Computed values

rev-vdW-DF2 predicts that RuF5* + SiH3* → RuF4* + SiH3F* on Ru(0001) (remark: a lower path, on which other bonds change too, may exist; a reactant or product has no intact minimum; further bonds break past the saddle) has a Ru-F distance in the transition state (breaking bond) of 1.91 Å, a F-Si distance in the transition state (forming bond) of 2.40 Å, a magnitude of the transition state's imaginary frequency (rigid slab) of 143 cm-1, a net Bader charge on the adsorbate in the transition state of -1.11 e and a zero-point correction to the forward barrier of 0.01 eV.